First-principles data

compound & space group & system & theory & remark & result \\
\hline
cristobalite-like GeSe2 & I-42d & Ni on Ge's site & r2SCAN+rVV10 & - & unpaired electrons (charge -1) 3; unpaired electrons (charge -2) 2; local moment on the Ni atom (charge -1, in its PAW sphere) 1.38 μB; local moment on the Ni atom (charge -2, in its PAW sphere) 1.30 μB \\
Si vacancy near the interface of pseudomorphic Si₀.₅Ge₀.₅ on Si(001) & - & 2.1 Å deep in Si₀.₅Ge₀.₅ from interface 1, site coordinated by 1 Ge and 3 Si & r²SCAN & one site in one model; one charge is only metastable; the same calculation in HSE06 missed its lab check & transition level above valence band of Si0.5Ge0.5 (-1/-2) 0.45 eV \\
gallium arsenide & - & Cu–Se defect pair (Cu_Ga–Se_As), minimum-energy configuration at every charge state & HSE06 & - & relaxation volume (charge 0) -2.6 Å³; slope of the formation energy with tensile biaxial strain in the (001) plane (charge 0, minimum over orientations) -20 meV/%; slope of the formation energy with tensile biaxial strain in the (001) plane (charge 0, maximum over orientations) 30 meV/%; slope of the formation energy with tensile strain under uniaxial stress along [110] (charge 0, minimum over orientations) -21 meV/%; slope of the formation energy with tensile strain under uniaxial stress along [110] (charge 0, maximum over orientations) 35 meV/% \\
wet-etch step in which aqueous OH⁻ and N(CH₃)₄⁺ together break the Ge-Si bond of the SiGe model GeH₂(OH)-SiH₃ & - & associative reaction path, 1 M etchant as a preformed complex, 3 added explicit waters & LC-ωPBE-D3(BJ)/SMD//B3LYP-D4 & this method missed its lab check & Gibbs energy of the product complex relative to the separated reactants (25 °C) -2.6 kJ/mol \\